Computed values

[r2SCAN+rVV10] fluorinated w-ZnO(101̄0), 11.9 F nm⁻², surface O atom (bonded to 3 Zn; 2.7 Å below the adsorbate-free surface's top heavy atom) beside reacted GaMe3 (split into C2H6Ga (on F and O) and CH3 (on Zn)), coverage = 0.75/nm2 (remark: the surface is metastable, as it has a lower form; other products may be lower): minimum bond distance r_min(O–Zn) = 1.88 Å, maximum O–Zn bond length = 1.91 Å